Computed values

Cd4GeP7Sr6 (No. 12), dopants on nearby sites
functional: PET-OMat-S (machine-learned potential)
pair binding energy (negative = bound): -0.116 eV

Bi2Cd9Mg6Se13 (No. 8), middle pair
functional: PBEsol
remark: doubtful: the reference from which the result counts may be unsound
pair binding energy (negative = bound): -0.091 eV

ordered In3Se3.5S0.5 (No. 160), two solute atoms far from each other
functional: BEEF-vdW
remark: doubtful: it includes the strain energy of another functional's geometry
pair binding energy (negative = bound): 0.044 eV

ordered CaLaAg4Si3.5Ge0.5 (No. 74), two solute atoms far from each other
functional: HSE06
remark: doubtful: it includes the strain energy of another functional's geometry
pair binding energy (negative = bound): -0.003 eV

P2S15Se13Sn12Ti3 (No. 8), two solute atoms far from each other
functional: LDA
remark: doubtful: it includes the strain energy of another functional's geometry
pair binding energy (negative = bound): 0.019 eV

ordered ZnS0.2Te0.1Se0.7 (No. 1), dopants on nearby sites
functional: r2SCAN
remark: doubtful: the cell, or its vacuum, may be too small for this result
pair binding energy (negative = bound): -0.006 eV

Au16In9Pd2 (No. 8), middle pair
functional: SevenNet-0 (machine-learned potential)
pair binding energy (negative = bound): -0.020 eV

Sc7SnO12 (P1), close pair
functional: PBEsol
remark: doubtful: the reference from which the result counts may be unsound
pair binding energy (negative = bound): -0.984 eV

SnPt11Al4 (Pm), close pair
functional: SOGGA
remark: doubtful: it includes the strain energy of another functional's geometry
pair binding energy (negative = bound): 0.789 eV

In5Al2SiSb6 (P1), middle pair
functional: PET-OMat-S (machine-learned potential)
remark: doubtful: the cells may differ in a second way, such as a distortion that only some of them made, so their differences needn't come from the stated change
pair binding energy (negative = bound): 0.207 eV

FeNb8S9 (No. 1), middle pair
functional: r2SCAN
remark: doubtful: the cells may be in different spin or electronic states, so their differences needn't come from the stated change
pair binding energy (negative = bound): 0.243 eV

HHf3O8Sr3 (No. 140), middle pair
functional: r2SCAN
remark: doubtful: the cell's symmetry or starting geometry may have kept it from a lower structure
pair binding energy (negative = bound): -0.506 eV